First-principles data

According to HSE06-D3//r2SCAN+rVV10, Zr(NEtMe)4 adsorbed on bare AlN(10-10) (coverage 0.59 × 10¹⁴ cm⁻², molecular state) (remark: not checked against measurements; partly dissociated, with a bond stretched by over 18%) has an E$_{ad}$ (negative values indicate attraction to the surface) of -6.45 eV.

According to HSE06 on r2SCAN geometries, an In atom (bonded to 7 O; to 6 O without the defect; 3.77 Å from the defect) at an O vacancy holding one H (charge +1; as H on metal; the missing O was bonded to 3 In and 1 Ga; nearest metals Ga at 1.9 Å, In at 2.2 Å, In at 2.5 Å, In at 2.8 Å and In at 3.2 Å) in indium gallium oxide (amorphous, 1 In per 1 Ga) (remark: such values missed their lab check, which had only other elements; a learned potential made the glass) has a C_Q (e²qQ/h) of ¹¹⁵In of -231 MHz.

At the PBE0-D3(BJ)//ωB97X-D3(BJ) level, the gas-phase dissociative ionization e⁻ + NbBr5 → NbBr4 + Br⁺ + 2 e⁻ (remark: not checked against measurements) shows a thermodynamic threshold energy at 0 K of 13.94 eV.

At the transition-state theory on optB88-vdW//r2SCAN+rVV10 level, iodoethane adsorbed on bare Cu(111) (0.88 nm² cell, gas at 10 Pa) (remark: not checked against measurements) shows a base-10 logarithm of the equilibrium fractional coverage of the intact adsorbate at 250 °C, without reactions of -5.9.

According to r2SCAN meta-GGA, polar orthorhombic (Pca21) ZrO2 with Si on 6.25% of the cation sites ((111) film at -1% biaxial strain, one quasi-random Zr30Si2O64 cell, uniform polarization reversal with the polar and spacer layers swapping roles) (remark: the same calculation in r2SCAN+rVV10 missed its lab check; real films switch at far lower fields) has an intrinsic E$_{c}$ from the steepest slope of the path (forward) of 8.1 MV/cm and an intrinsic switching field from the maximum slope of the energy path, backward of 24.5 MV/cm.

At the HISS level, an In vacancy with added H near the interface of amorphous HfO2 on amorphous In2O3 (3.0 Å into the amorphous In2O3 from interface 1) (remark: one site in one model; includes a wider rearrangement of the stack; a broken-symmetry spin state; its depth differs with its charge; the same calculation in HSE06 missed its lab check) shows a thermodynamic transition level ε(+3/0) relative to the valence band maximum of amorphous In$_{2}$O$_{3}$ of 1.47 eV.

At the DD-PBE0 on HSE06 geometries level, Sc$_{i}$ in silicon-I (charge +2, spin 1/2, about C3v symmetry, nucleus: Si with 4 Si at 2.33 to 2.35 Å, 4.82 Å from the atom with the most spin) shows a net unpaired spin inside the atomic Voronoi polyhedron of 0.002 electrons.

According to r2SCAN meta-GGA, Br on O's site in α-Al2O3 (space group R-3c) (charge +1) has a Br self-force constant along the softest principal axis of 11.6 eV/Å², an on-site IFC of Br (intermediate axis) of 26.7 eV/Å² and a maximum principal value of the onsite force-constant tensor Φ$_{ii}$ of the bromine atom of 36.6 eV/Å².

At the HSE06 ΔSCF on r2SCAN+rVV10 geometries level, a Cl atom (in Cl2H3HfN2; bonded to Hf; one of 2 alike) of the adsorbed product of the step O-HfCl3* + N2H4 → O-HfCl2(NHNH2)* + HCl (earlier: HfCl4 binds at O-H and loses Cl as HCl) on α-cristobalite SiO$_{2}$(101) surface with 4.9 single silanol groups per nm² (coverage = 0.61/nm2) (remark: not checked against measurements; the product may have lower forms) shows a Cl 2p3/2 CLS vs. Hf-bonded Cl in gas-phase HfCl$_{4}$ of -1.65 eV.

At the ωB97M-V//ωB97X-D3(BJ) level, the gas-phase ion-pair formation e⁻ + SnHBr → SnBr⁺ + H⁻ + e⁻ (remark: not checked against measurements) shows a thermodynamic threshold energy at 0 K of 8.83 eV.

According to rev-vdW-DF2//r2SCAN+rVV10, the reaction MoCl5 → MoCl4* + Cl* at a full inhibitor layer of methanesulfonic acid (bound by MeSO3H → CH3SO3* + ½ H2; 6.1 per nm²), less one molecule per cell, on clean (110) surface of tungsten (simulation cell cross-section 1.48 nm²) (remark: not checked against measurements; from a constrained structure, not a true saddle; the inhibitors move aside, over an unknown barrier) has an apparent activation energy relative to the separated reactants of 0.53 eV, an activation barrier from the adsorbed state of 2.41 eV and a change in transition-state energy on inhibition, inhibited minus uninhibited, most favourable site on each surface of 6.67 eV.

At the ωB97M-V/SMD//B3LYP-D4 level, the bond-cleaving attack of HF, accompanied by HCl, on the Si–N bond of the Si3N4 cluster model SiF$_{3}$-NHSiH$_{3}$ in water (3 more waters included explicitly, 1 mol dm⁻³ etchant with its components already associated, proceeds associatively) (remark: this method missed its lab check; in ωB97M-V/SMD it lies below a neighboring minimum, so is no barrier from that side) shows a TS2 free energy referenced to the free reactants (H-transfer step, T = 25 °C) of 12.6 kJ mol⁻¹.